DFT results

tetragonal silver lead niobium oxide AgPb$_{2}$Nb$_{3}$O$_{10}$ (I4$_{1}$/amd); HSE06; calculated band gap: 2.85 eV
monoclinic NbOI$_{3}$(20$\bar{3}$) slab (C2); r²SCAN+rVV10; surface energy: 0.16 J/m2
monoclinic InSbSe$_{3}$ (P2$_{1}$/m); r²SCAN+rVV10; density: 5.91 g/cm³; energy above competing phases: 7 meV/atom; cohesive energy: 3.19 eV/atom [measured: InSbSe3 (α, orthorhombic): density = 6.07 g/cm³]
trigonal strontium magnesium phosphide SrMg$_{2}$P$_{2}$ (P$\bar{3}$m1); HSE06; volume: 23.1 Å³/atom
tetragonal lead zinc oxide PbZn$_{2}$O$_{4}$ (P4$_{1}$22); r²SCAN+U; density: 7.78 g/cm³; energy above competing phases: 14 meV/atom
tetragonal intermetallic CsIr$_{2}$Al$_{9}$ (I4$_{1}$/amd); r²SCAN; calculated band gap: 0.00 eV
tetragonal bismuth oxide Bi$_{2}$O$_{3}$ (P$\bar{4}$2$_{1}$c); HSEsol; formation energy: -1.16 eV/atom [measured: Bi2O3 (P21/c): formation enthalpy = -573.9 kJ/mol]
trigonal Ca$_{3}$Ga$_{3}$Ge$_{2}$TaO$_{14}$ (P321); HSE06; calculated least direct gap: 5.53 eV; calculated band gap with spin-orbit coupling: 5.44 eV; density: 4.98 g/cm³; energy above competing phases: 15 meV/atom
tetragonal strontium palladium silicide SrPd$_{2}$Si$_{2}$(112) slab (I4/mmm), sites: 2; RPA, on RPBE's structures; adsorption energy of H in the RPA: -0.53 eV; adsorption energy of CO in the RPA: -0.27 eV; adsorption energy of H less that of CO in the RPA: -0.27 eV
LuF3 (P-3c1); r²SCAN; volume: 10.9 Å³/atom
rhombohedral tantalum nickel phosphide TaNi$_{7}$P$_{24}$ (R$\bar{3}$); a learned potential, on a structure that the potential relaxed and DFT didn't; volume by a learned potential, on a structure that it relaxed and DFT didn't: 15.32 Å³ per atom; formation energy by a learned potential, on a structure that it relaxed and DFT didn't: -0.277 eV per atom; energy above rivals by a learned potential, on a structure that it relaxed and DFT didn't: 82 meV per atom
HoErOsB6 (Pbam), (041) surface; LDA; surface energy: 2.77 J/m2
rhombohedral MgHf$_{3}$C$_{2}$N$_{2}$ (R$\bar{3}$m); r²SCAN; bulk modulus: 215 GPa
monoclinic CuMg$_{13}$HfTaMo$_{4}$N$_{20}$ (P2$_{1}$); r²SCAN; shear modulus: 54 GPa; Young's modulus: 141 GPa
tetragonal NaBa$_{3}$SrSiS$_{4}$ (I$\bar{4}$); r²SCAN; shear modulus: 22 GPa; Young's modulus: 55 GPa
rhombohedral lanthanum hafnium nitride LaHfN$_{2}$ (R$\bar{3}$m); r²SCAN; bulk modulus: 195 GPa
monoclinic K$_{2}$InCr$_{2}$HfSe$_{8}$ (C2); r²SCAN; volume: 27.7 Å³/atom
SrMg4Te5 (P213); r²SCAN+rVV10; magnetic moment: 0.00 μB/atom
CoPO2Cl3 (P21/c); r²SCAN+U+rVV10; shear modulus: 7 GPa; Young's modulus: 20 GPa
hexagonal intermetallic Rb$_{3}$Rh$_{9}$In$_{3}$Sn$_{8}$ (P$\bar{6}$m2); r²SCAN+rVV10; bulk modulus: 28 GPa
Ca2PdC6 (P-3m1); r²SCAN; volume: 13.9 Å³/atom
SrCu2Ge2 (I4/mmm), (112) surface; r²SCAN; work function: 3.95 eV
rhombohedral sodium lithium magnesium telluride NaLi$_{5}$MgTe$_{4}$ (R3m); optB86b-vdW; volume: 25.5 Å³/atom
monoclinic Sn$_{3}$Ge(PO$_{4}$)$_{4}$ (P2$_{1}$); HSE06; calculated least direct gap: 4.93 eV; calculated band gap with spin-orbit coupling: 4.82 eV
tetragonal manganese palladium iodide Mn$_{2}$Pd$_{9}$I (P$\bar{4}$m2); r²SCAN; density: 9.87 g/cm³; energy above competing phases: 51 meV/atom; cohesive energy: 3.97 eV/atom; states at Fermi level: 0.84 per eV per atom
monoclinic LuSiBO$_{5}$ (P2$_{1}$/c); r²SCAN; volume: 10.3 Å³/atom
monoclinic actinium magnesium zirconium telluride Ac$_{2}$MgZrTe$_{6}$ (P2$_{1}$/c); r²SCAN+rVV10; density: 6.70 g/cm³; energy above competing phases: 16 meV/atom; cohesive energy: 4.52 eV/atom
monoclinic KNdCuWO$_{6}$ (P2$_{1}$); HSE06; density: 6.54 g/cm³; energy above competing phases: 45 meV/atom
orthorhombic sodium lanthanum titanium oxide NaLaTi$_{2}$O$_{6}$ (Pmn2$_{1}$); a fit to the RPA's screening (on r²SCAN's bands); inverse range of the screening: 1.41 Å⁻¹
tetragonal yttrium nitride Y$_{13}$N$_{15}$ (P4/mmm); r²SCAN; formation energy: -1.77 eV/atom
monoclinic strontium silver beryllium fluoride Sr$_{7}$Ag$_{24}$BeF$_{48}$ (Cm); r²SCAN; density: 5.21 g/cm³; energy above competing phases: 67 meV/atom; cohesive energy: 3.64 eV/atom
hexagonal gallium tungsten sulfide Ga$_{3}$W$_{2}$S$_{7}$ (P$\bar{6}$); HSE06+D3; formation energy: -0.81 eV/atom